Crystal	Case	Theory	Remark	Result
unsupported 4-cation-layer slab model of the rutile (P42/mnm) GeO2 (110) surface	2×1 cell, with 2 NH3 taken up on each face per 36 Å² cell	r2SCAN on r2SCAN+rVV10 geometries	not checked against measurements	surface energy (mean of both faces, relative to the crystal and free NH3 at 0 K) -0.1 J/m²; energy relative to the bulk rutile (P42/mnm) phase and free NH3 at 0 K -20.5 meV per cation; energy change from the bare film (per NH3 taken up, negative if favorable) -1.375 eV
unsupported (111) thin film of brookite-phase TiO2 with 4 cation layers	indexed on a 9.2 × 5.4 × 5.1 Å cell, with 4 H2O taken up on each face per 74 Å² cell	PBEsol on r2SCAN+rVV10 geometries	the same calculation in r2SCAN+rVV10 missed its lab check	surface energy (mean of both faces, relative to the crystal and free H2O at 0 K) -0.1 J/m²; energy change from the bare film (per H2O taken up, negative if favorable) -1.139 eV